Simulation summary

* Y3Si6N11 (P4bm): r²SCAN bulk modulus 153 GPa
* Be4FeTi (P-6m2, no. 187): r²SCAN bulk modulus 127 GPa
* AlFe7N2 (Fm-3m, no. 225): r²SCAN bulk modulus 207 GPa
* sederholmite (NiSe): r²SCAN+rVV10 bulk modulus 101 GPa
* ScSbO4 (I41md): r²SCAN bulk modulus 192 GPa
* HgTi3C2 (P63/mmc, no. 194): r²SCAN bulk modulus 163 GPa
* HfTiB4 (P6/mmm): r²SCAN bulk modulus 257 GPa
* SnLaBa2Te2 (P-3m1, no. 164): r²SCAN bulk modulus 33 GPa